Calculated properties

[r2SCAN] PdAg (space group C2/m): ΔHf = -0.1 eV per atom
[r2SCAN] Ca3Pd2Au7 (space group R-3m): ΔHf = -0.6 eV per atom
[r2SCAN] W2Hf2C3 (space group C2/m, monoclinic): ΔHf = -0.6 eV per atom
[r2SCAN] Np3PaCs2O12 (space group P-1, triclinic): ΔHf = -3.1 eV per atom
[r2SCAN] V2Ni8Ir (space group C2/m): ΔHf = -0.1 eV per atom
[r2SCAN] Cu2EuSi2 (space group I4/mmm, tetragonal): ΔHf = -0.5 eV per atom
[r2SCAN+rVV10] Sc2SrTe4 (space group Pnma, orthorhombic): ΔHf = -1.6 eV per atom
[r2SCAN] CaCuSn2 (space group P21/m): ΔHf = -0.4 eV per atom
[r2SCAN] CdCa2O2Cl2 (space group C2/m, monoclinic): ΔHf = -2.4 eV per atom
[r2SCAN] K3ReF8 (space group P63mc): ΔHf = -2.8 eV per atom
[r2SCAN] Cu2YPrO2S2 (space group P4mm, tetragonal): ΔHf = -2.2 eV per atom
[r2SCAN] Zr4HfMg (space group P21/m, monoclinic): ΔHf = 0.1 eV per atom
[r2SCAN] TmLiO2 (space group Pnma, orthorhombic): ΔHf = -3.3 eV per atom
[r2SCAN] InCa3 (space group P63/mmc, hexagonal): ΔHf = -0.4 eV per atom
[r2SCAN+U+rVV10] CoLiRb2Br6 (space group P-3m1, trigonal): ΔHf = -1.3 eV per atom
[r2SCAN] ZnCa2Si3 (space group Fmmm, orthorhombic): ΔHf = -0.5 eV per atom